Computed values

| compound | case | functional | remark | result |
|---|---|---|---|---|
| (2×1) reconstruction of clean Si(001) | reaction NH3(g) → NH2* + H* (dissociative adsorption) at facing atoms of two dimer rows (bare Si and bare Si), calculated in a cell of 2.36 square nanometers | rev-vdW-DF2//r2SCAN+rVV10 | not checked against measurements | adsorption energy before reaction (negative if bound) -1.50 eV |
| OH-terminated α-cristobalite SiO2(101), 4.9 single SiOH/nm² | reaction O-TaCl4* + ZnEt2 → O-TaEtCl3* + ZnEtCl (ligand swap with a co-reactant; following O-H* + TaCl5 → O-TaCl4* + HCl; the grafted Ta is bonded to one O and one OH of the surface), cell cross-section 1.63 nm² parallel to the surface | RPBE//r2SCAN+rVV10 | not checked against measurements | adsorption energy before reaction (negative if bound) 0.59 eV; reaction energy (from the separated reactants to the separated products) -0.43 eV; reaction energy (from the separated reactants to the separated products, at the best site found) -0.25 eV; reaction energy (from the separated reactants to the adsorbed products, before desorption) 0.28 eV; desorption energy of the gaseous product -0.70 eV |
| aminated (001) surface of monoclinic HfO2, with 3.8 bridging NH2 and 3.8 bridging OH per nm² | etch step *Hf + *OH + HCl(g) → *Hf-Cl + H2O(g) (HCl turning OH into H2O), simulation cell with a 1.06 nm² cross-section parallel to the surface | r2SCAN+rVV10 | not checked against measurements; the surface is metastable, as it has a lower form | adsorption energy before reaction (negative if bound) -0.31 eV; reaction energy (from the separated reactants to the separated products, at the best site found) 0.69 eV |
| bare (0001) surface of β-Si3N4 | etch step HBr(g) → Br (on 1 Si) + H (on 1 N) (HBr splitting its H-Br bond, starting over Si and N), simulation cell with a 1.50 nm² cross-section parallel to the surface | rev-vdW-DF2//r2SCAN+rVV10 | not checked against measurements; the surface is metastable, as it has a lower form | adsorption energy before reaction (negative if bound) -0.79 eV; reaction energy (from the separated reactants to the product) -3.28 eV |
| pristine (101) facet of anatase TiO2 | etch step CF4(g) → CF3 (on 1 O) + F (on 1 Ti) (CF4 breaking its C-F bond), simulation cell with a 1.16 nm² cross-section parallel to the surface | RPBE//r2SCAN+rVV10 | not checked against measurements | adsorption energy before reaction (negative if bound) 0.18 eV; reaction energy (from the separated reactants to the product) -0.41 eV |
| fluorinated (10-10) facet of wurtzite-phase ZnO carrying 11.9 F per square nanometre | ligand transfer F* + NbCl5 → Cl* + NbFCl4, which hands Cl to a top Zn atom (originally bonded to 4 F and 1 O), simulation cell with a 1.34 nm² cross-section parallel to the surface | r2SCAN+rVV10 | not checked against measurements; a ligand has nearly transferred in the adsorbed state; the surface is metastable, as it has a lower form | adsorption energy before reaction (negative if bound) -1.73 eV |
| otherwise H-terminated Si(001)-(2×1) with rebonded SB steps | reaction Ge2H6(g) → GeH3* + GeH3* (dissociative adsorption; GeH3 goes to the Ge atom and GeH3 to the Si atom) at two neighbouring rebonded atoms at a step's foot (bare Si and bare Ge), cell cross-section 4.73 nm² parallel to the surface | RPBE//r2SCAN+rVV10 | not checked against measurements | adsorption energy before reaction (negative if bound) -0.08 eV; reaction energy (from the separated reactants to the product, at the best site found) -1.85 eV |
| germanium (100)-(2×1) surface, dimer dangling bonds each saturated by one H | reaction Ge-H* + SiCl4 → Ge-SiCl3* + HCl (ligand exchange on a hydrogen-ended surface), cell cross-section 1.28 nm² parallel to the surface | r2SCAN+rVV10 | not checked against measurements | adsorption energy before reaction (negative if bound) -0.33 eV; reaction energy (from the separated reactants to the separated products) 0.29 eV; reaction energy (from the separated reactants to the adsorbed products, before desorption) 0.11 eV; desorption energy of the gaseous product 0.18 eV |
| hydroxylated α-Al2O3(0001) surface (15.3 bridging OH nm⁻²) | reaction O-H* + Ir(acac)3 → O-Ir(acac)2* + Hacac (first ligand exchange), cell cross-section 1.37 nm² parallel to the surface | HSE06-D3(BJ)//r2SCAN+rVV10 | not checked against measurements; a structure isn't fully relaxed | adsorption energy before reaction (negative if bound) -1.20 eV; reaction energy (from the separated reactants to the separated products) 1.69 eV; reaction energy (from the separated reactants to the separated products, at the best site found) 0.48 eV; reaction energy (from the separated reactants to the adsorbed products, before desorption) 0.19 eV |
| non-crystalline InGaZnO4 with 6.9 surface OH per nm² | reaction O-AlMe(OiPr)* + H2O → O-Al(OH)(OiPr)* + CH4 (co-reactant's ligand exchange; following O-H* + AlMe2(OiPr) → O-AlMe(OiPr)* + CH4; the grafted Al is bonded to two O of the surface), cell cross-section 1.16 nm² parallel to the surface | RPBE//r2SCAN+rVV10 | not checked against measurements; one patch of a glass that a learned potential made | adsorption energy before reaction (negative if bound) -0.23 eV; reaction energy (from the separated reactants to the separated products) -1.34 eV; reaction energy (from the separated reactants to the adsorbed products, before desorption) -1.17 eV; desorption energy of the gaseous product -0.17 eV |
| β-ZrF4(100) | ligand transfer F* + Si(CH3)4 → CH3* + SiF(CH3)3, which hands CH3 to a top Zr atom (originally bonded to 6 F), 1.54 nm² cell | rev-vdW-DF2//r2SCAN+rVV10 | not checked against measurements | adsorption energy before reaction (negative if bound) -0.36 eV; reaction energy (from the separated reactants to the separated products) 0.80 eV; reaction energy (from the separated reactants to the adsorbed products, before desorption) 0.02 eV; desorption energy of the gaseous product 0.78 eV |